Calculated properties

ordered Hf₀.₂₅Zr₀.₅Ti₀.₂₅N (C2/m, monoclinic), (0 1 0) surface, 6.3 Å thin film / HSE06 / electronic density of states near the Fermi level (within about 0.2 eV): 0.354 states/eV per atom
Al4PAs2Sb (I-4) / PET-OMat-S (machine-learned potential) / θD^el: 371.1 K
ordered W₀.₅Mo₁.₅CuAl₅ (Cmmm, orthorhombic), neutral vacant Cu site (Va_Cu), 32-atom cell, μi = μi(pure element) / r2SCAN+SOC / ΔEf: 1.52 eV
BaIrSbO₆ (P312, trigonal), (112̄0) surface, 5.3 Å thin film / BLYP / ionisation energy: 4.88 eV
ordered Mg₀.₅Zn₀.₅O (Pna2₁, orthorhombic) / MACE-MPA-0 (machine-learned potential) / cell volume per atom: 12.2 A^3/atom
EuAgCuGe₂ (F222, orthorhombic) / PBEsol+U+SOC / electronic density of states near the Fermi level (within about 0.4 eV): 0.410 states/eV per atom / largest on-site spin moment: 6.661 μB / largest orbital moment magnitude on any atom: 0.071 μB
Ta₂Ni₃Zn (P6₃/mmc, hexagonal), (101̄0) surface, 12.6 Å thin film / r2SCAN / surface formation energy: 2.79 J/m2
SrPd₄Si (Pmma, orthorhombic) / AM05 / electronic density of states near the Fermi level (within about 0.4 eV): 0.352 states/eV per atom
TiMo₂Si₂C₅ (P3m1, trigonal), Si-site In (In_Si) (site 1 of 2), substituted fraction x = 1/8 / r2SCAN / substitution energy E_sub: 2.41 eV
Sr₂PdAuIn₄ (Amm2, orthorhombic), Pd-site Pt (Pt_Pd), substituted fraction x = 1/4 / SCAN+rVV10 (remark: doubtful: it includes the strain energy of another functional's geometry) / substitution energy E_sub: -0.48 eV
MgRh₂Bi₄ (R3̄m, rhombohedral) / MS-B86bl / electronic density of states near the Fermi level (within about 0.4 eV): 0.520 states/eV per atom
Y₃AuAl₃Ge₂ (P31m, trigonal) / MS-B86bl / electronic density of states near the Fermi level (within about 0.4 eV): 0.435 states/eV per atom
TiV₃In₂C₂ (P3m1, trigonal), Ti-site Ta (Ta_Ti), substituted fraction x = 1/4 / HSE06 / electronic density of states near the Fermi level (within about 0.4 eV): 0.426 states/eV per atom
SrPbHf₂O₆ (Amm2, orthorhombic), Pb-site Au (Au_Pb), substituted fraction x = 1/4 / PBEsol / total magnetization of the cell: 1 μB / largest on-site spin moment: 0.473 μB
Ru5Pt (P-62m), neutral Ru-on-Pt antisite, 36-atom cell, Ru-rich / MACE-MPA-0 (machine-learned potential) / ΔEf: -0.03 eV
GeHfO3 (R3m) / r2SCAN+D3(BJ) / cell volume per atom: 13.9 A^3/atom
half-Heusler HfPtPb / r2SCAN / CBM effective mass: 0.72 mₑ
LaNiRuGe2 (I-4m2), (100) surface, 6.1 Å film / HISS / theoretical energy gap: 0.00 eV
Cu4Hg2Ge2Te3S5 (Pm) / WC (remark: doubtful: it includes the strain energy of another functional's geometry) / heat of formation: -0.21 eV/atom
MgCdS2 (Cm) / r2SCAN / heat of formation: -1.22 eV/atom
NbVC (Pnma), (100) surface, 15.7 Å film / r2SCAN / average nearest-neighbor distance ⟨dNN⟩: 2.065 Å / vertical distance between the film's topmost and bottommost nuclei: 14.41 Å / separation of the closest pair of atoms: 2.023 Å
TiTaC₂ (P2/m, monoclinic), Ti-site vanadium (site 2 of 2), substituted fraction x = 1/6 / PBEsol / electronic density of states near the Fermi level (within about 0.4 eV): 0.329 states/eV per atom
Li₂SrGeS₄ (I4̄2m, tetragonal), (1 0 0) surface, 9.8 Å thin film / PBEsol / surface formation energy: 0.48 J/m2
IrRhCo₂ (I4̄m2, tetragonal) / PBEsol+DMFT / largest screened d-shell local moment in the paramagnetic phase: 0.674 μB / maximum instantaneous local moment of a d shell: 1.627 μB